{"formula": "clean Ru(0001) surface", "case": "surface Ru atom (bonded to 9 Ru, and to O of the adsorbate; 0.1 Å above the adsorbate-free surface's top heavy atom; one of 3 alike) beside intact adsorbed Ti(OiPr)4, surface concentration Γ = 0.63 nm⁻²", "xc": "r2SCAN on r2SCAN+rVV10 geometries", "ground-state q_Bader(Ru) [e]": 0.06, "QTAIM charge of Ru in the presence of the core hole, including the hole's charge [e]": -0.21}